Simulation summary

- tetragonal Al₂PAs (P4̄m2, #115), +2.4% (001) biaxial strain: PBE+D3 calculated minimum direct energy gap 1.359 eV
- Mg3Zn5O8 (P3m1), +4.5% shear strain between [11-20] and [0001]: PW91 directionally averaged hole effective mass (harmonic mean) 0.943 m0
- CdZnSSe (P3m1), +3.6% uniaxial strain along [0001], other dimensions held: LDA (remark: without LO-TO splitting) highest optical phonon frequency at Γ 261 1/cm
- monoclinic W₄Mo (C2/m, #12): PBEsol DOS near EF (about ±0.2 eV) 0.496 states/eV per atom
- monoclinic GaAl₃N₂P₂ (Pm, #6): PBE lowest zone-center optical phonon frequency (negative if imaginary) 115.6 1/cm
- cubic WS₃ (Pm3̄m, #221): RPBE density of states at the Fermi level 0.631 states/eV per atom
- trigonal Li₂MnN₂ (P3̄m1, #164), +0.75% strain applied along the [11̄00] axis: optB86b-vdW+U magnetization M 0.6 μB per atom
- hexagonal LaPd₂Ge₃ (P6/mmm, #191): PBE DOS near EF (about ±0.2 eV) 0.417 states/eV per atom
- orthorhombic TiNbAl₄ (Amm2, #38): PBEsol cell volume per atom 16 Å³/atom
- monoclinic Hf₅S₆Se₄ (Cm, #8), -3% (001) biaxial strain: SevenNet-0+D3(BJ) (machine-learned potential) strain-induced change in total energy 18.47 meV atom⁻¹, average in-plane normal stress (+ tensile, − compressive) -4.537 GPa
- tetragonal Sr₃HfMn₂O₉ (P4mm, #99), ε_biax = -2.25% in the (001) plane, all other strains zero: r2SCAN mean distance to the closest neighbouring atom 2.040 Å, minimum distance from Sr to its nearest neighbors 2.607 Å, longest Sr–X distance (X = first-shell neighbor) 2.978 Å
- Ti2NBr (P-6m2), +1% biaxial strain in the (0001) plane: PET-OMat-S (machine-learned potential) cell volume per atom 14 Å³/atom